DFT results

We ran r2SCAN on a Ga atom (bonded to 4 O; 2.82 Å from the defect) at interstitial H (charge -1; as a hydroxyl; nearest metals Ga at 2.3 Å, Ga at 2.8 Å, Ga at 2.8 Å, Ga at 2.8 Å and Ga at 3.2 Å) in In-Ga-O in the amorphous phase (In:Ga at. ratio 1:5) (remark: not checked against measurements; a learned potential made the glass; the structure isn't a minimum in HSE06; metals trap two of the electrons, and in HSE06 such forms are almost never as stable as charge +1; without the cell's charged background, about 0.2 eV higher per unit of positive charge; with the core hole its sign may differ) and found that its Ga 1s BE shift (initial state only) vs. mean Ga BE of the defect-free film is -0.21 eV and its ΔE_B(Ga 1s, initial state) with respect to the same site in the defect-free cell is -0.07 eV.
When a Ga atom (with a share of the trapped electrons; neighbours O at 1.80 and 1.90 Å; H at 2.14 Å; nearest metal Zn at 2.35 Å; 1.85 Å from the defect) at an O vacancy holding one H (charge -1; as H on metal; the missing O was bonded to 2 Ga and 1 Zn; nearest metals Ga at 1.8 Å, Ga at 1.8 Å, Zn at 2.4 Å, Zn at 3.0 Å and Zn at 3.3 Å) in Ga-Zn-O in the amorphous phase (Ga:Zn at. ratio 1:1) is calculated with r2SCAN (remark: not checked against measurements; a learned potential made the glass; metals trap two of the electrons; without the cell's charged background, about 0.2 eV higher per unit of positive charge; with the core hole its sign may differ), the Ga 1s BE shift (initial state only) vs. mean Ga BE of the defect-free film is -0.09 eV and the ΔE_B(Ga 1s, initial state) with respect to the same site in the defect-free cell is 0.38 eV.
We ran r2SCAN on a Ga atom (bonded to 5 O; 3.36 Å from the defect) at an O vacancy (charge +2; the missing O was bonded to 3 Ga; nearest metals Ga at 1.7 Å, Ga at 2.4 Å, Ga at 2.7 Å, Ga at 2.9 Å and Ga at 3.2 Å) in amorphous Ga-Zn oxide (Ga:Zn = 5:1) (remark: not checked against measurements; a learned potential made the glass; without the cell's charged background, about 0.2 eV higher per unit of positive charge; with the core hole its sign may differ) and found that its Ga 1s BE shift (initial state only) vs. mean Ga BE of the defect-free film is 0.30 eV and its ΔE_B(Ga 1s, initial state) with respect to the same site in the defect-free cell is 0.24 eV.
When a Ga atom (neighbours O at 1.82, 1.83, 1.84 and 2.05 Å; nearest metal Ga at 3.01 Å; 2.62 Å from the defect) at an O vacancy (charge +2; the missing O was bonded to 2 Ga and 1 Zn; nearest metals Zn at 1.8 Å, Ga at 2.1 Å, Ga at 2.6 Å, Zn at 3.0 Å and Ga at 3.3 Å) in Ga-Zn-O in the amorphous phase (Ga:Zn at. ratio 2:1) is calculated with r2SCAN (remark: not checked against measurements; a learned potential made the glass; without the cell's charged background, about 0.2 eV higher per unit of positive charge; with the core hole its sign may differ), the Ga 1s BE shift (initial state only) vs. mean Ga BE of the defect-free film is 0.41 eV and the ΔE_B(Ga 1s, initial state) with respect to the same site in the defect-free cell is 0.56 eV.